Calculated properties

Calculations on V_In with 2 added H near the a-HfO$_{2}$/a-In$_{2}$O$_{3}$ interface (0.8 Å into the amorphous In2O3 from interface 1) with TASK (remark: one site in one model; a metastable level in HSE06; the glass itself may hold the carrier; involves a charge at which the stack's own anions bond to each other; the same calculation in HSE06 missed its lab check) yield a thermodynamic transition level ε(+1/0) relative to the valence band maximum of amorphous In$_{2}$O$_{3}$ of 0.34 eV.